{"compound": "isolated Cu adatom on Cu(110) biaxially compressed by 3%", "method": "transition-state theory on RPBE with r²SCAN+rVV10's prefactor", "remark": "not checked against measurements; the prefactor is assumed, and may be tenfold off", "exchange rate per path with a surface atom at 25 °C [s⁻¹]": 1.4e+09, "exchange rate per path with a surface atom at 100 °C [s⁻¹]": 6.9e+09, "exchange rate per path with a surface atom at 250 °C [s⁻¹]": 4.3e+10, "exchange rate per path with a surface atom at 400 °C [s⁻¹]": 1.2e+11}